| crystal | case | theory | remark | harmonic vibrational frequency (intensity-weighted average) [cm-1] |
|---|---|---|---|---|
| α-cristobalite SiO2(101) with a single-silanol density of 4.9 nm⁻² | band of the rock of CH3 bonded to N (the highest in wavenumber of 3 such; 3 modes per cell) at the reacting site after the step Zr-O-H* + Hf(NMe2)4 → Zr-O-Hf(NMe2)3* + HNMe2 (earlier: ZrCl4 binds at O-H and loses Cl as HCl, then H2O replaces the grafted group's Cl with OH, releasing HCl (three times)), 1.6 nm² cell | rev-vdW-DF2 | such values missed their lab check in r2SCAN+rVV10; the product may have lower forms | 1242 |